formula; system; method; remark; absolute IR intensity A per cell (E-field perpendicular to the surface) [km/mol]
Q³ α-cristobalite SiO2(101) surface (4.9 SiOH nm⁻²); "band of the Si-O stretch of OH bonded to Si (mixed with the bend of OH bonded to Si; motion of the slab's own bonds; 10 modes per cell) at the reacting site before the step O-H* + MoOCl4 → O-MoOCl3* + HCl, 1.6 nm² cell"; rev-vdW-DF2; not checked against measurements; 710
adsorbate-free Ru(0001); band of the symmetric W-F stretch of F bonded to Ru and W (one mode per cell) at the reacting site after the step WF6 → WF5* + F*, 1.0 nm² cell; GGA-PBEsol; "not checked against measurements; the product may have lower forms"; 5.2
β-Si3N4(0001) covered with NH2 (6.0 nm⁻²) and NH (6.0 nm⁻²); band of the antisymmetric deformation of CH3 bonded to N (8 modes per cell) at the reacting site before the step N-Hf(NH2)(NMe2)2* + NH3 → N-Hf(NH2)2(NMe2)* + HNMe2 (earlier: Hf(NMe2)4 binds at N-H and loses NMe2 as HNMe2, then NH3 replaces the grafted group's NMe2 with NH2, releasing HNMe2), 1.5 nm² cell; rev-vdW-DF2; not checked against measurements; 8.3
bare W(110); band of the rock of CH3 bonded to C (4 modes per cell) at the reacting site after the step Ru(dmbd)(CO)3 → Ru(dmbd)(CO)2* + CO* (dmbd = 2,3-dimethylbutadiene), 1.1 nm² cell; rev-vdW-DF2; "not checked against measurements; the product may have lower forms"; 13
adsorbate-free Ir(111); band of the symmetric C-H stretch of CH2 bonded to C and Ir (one mode per cell) at the reacting site after the step Pt(MeCp)Me3 → C9H15Pt* + H* (Pt(MeCp)Me3 dissociates at a C-H bond of the ring's methyl), 1.0 nm² cell; r²SCAN+rVV10; "not checked against measurements; the product may have lower forms"; 1.3
NH2/H-terminated Si(100)-(2×1) (one of each per dimer, all NH2 on the same side of the dimer row); band of the wag of NH2 bonded to Si (4 modes per cell) at the reacting site before the step N-H* + HfCl4 → N-HfCl3* + HCl, 1.2 nm² cell; rev-vdW-DF2; not checked against measurements; 190
uncovered AlN(10-10); "band of the symmetric N-C stretch of CH3 bonded to N (the higher in wavenumber of 2 such; 3 modes per cell) at the reacting site after the step Hf(NMe2)4 → Hf(NMe2)3* + NMe2*, 0.9 nm² cell"; rev-vdW-DF2; "not checked against measurements; the product may have lower forms"; 37
hydroxylated (-111) surface of monoclinic HfO2 with 2.3 terminal OH/nm² and 2.3 bridging OH/nm²; band of the antisymmetric Hf-O stretch of O bonded to three Hf and Ru (one mode per cell) at the reacting site after the step O-H* + Ru(EtCp)(dmpd) → O-Ru(EtCp)* + Hdmpd (dmpd = 2,4-dimethylpentadienyl), 1.3 nm² cell; rev-vdW-DF2; "not checked against measurements; the product may have lower forms; less sure, as it couples to atoms that were held"; 5.5
hydroxylated α-Al2O3(0001), with 15.3 bridging OH per nm²; "band of the skeletal bend at C bonded to three C and Ru (the lower in wavenumber of 2 such; one mode per cell) at the reacting site after the step O-H* + Ru(EtCp)2 → O-Ru(EtCp)* + EtCpH, 1.4 nm² cell"; r²SCAN+rVV10; "not checked against measurements; the product may have lower forms"; 7.9
clean Si0.75Ge0.25(001)(2×1); "band of the rock of GeH3 bonded to Si (mixed with the motion of the slab's own bonds; 2 modes per cell) at the reacting site after the step GeH4(g) → GeH3* + H* (at the two atoms of one dimer (bare Si and bare Si)), 2.4 nm² cell"; r²SCAN+rVV10; "not checked against measurements; the product may have lower forms"; 1.5
OH/H-terminated Ge(100)-(2×1) (one of each per dimer, all OH on the same side of the dimer row); band of the O-H stretch of OH bonded to Ge (2 modes per cell) at the reacting site before the step O-H* + Hf(NMe2)4 → O-Hf(NMe2)3* + HNMe2, 1.3 nm² cell; r²SCAN+rVV10; not checked against measurements; 33
bare Mo(110); band of the antisymmetric Si-F stretch of F bonded to Mo and Si (one mode per cell) at the reacting site before the step F* + SiF3* → SiF4 (earlier: SiF4 dissociates at its bond to F), 1.1 nm² cell; GGA-PBEsol; not checked against measurements; 3.4
amorphous InGaZnO4 slab bearing 6.9 OH per square nanometer of surface; band of the O-H stretch of hydrogen-bonded OH bonded to Ga and In (one mode per cell) at the reacting site before the step O-H* + O-AlMe2* → (O)2AlMe* + CH4 (earlier: AlMe3 monomer binds at O-H and loses Me as CH4), 1.2 nm² cell; rev-vdW-DF2; "not checked against measurements; one small patch, and a learned potential made the glass"; 13
adsorbate-free Rh(111); "band of the C-C stretch of CH bonded to two C and Rh (mixed with the bend of CH bonded to two C and Rh; skeletal bend at CH bonded to two C and Rh; the 3rd highest in wavenumber of 3 such; one mode per cell) at the reacting site after the step RuCp2 → Ru(C5H5)* + C5H5*, 1.0 nm² cell"; GGA-PBEsol; "not checked against measurements; the product may have lower forms"; 0.0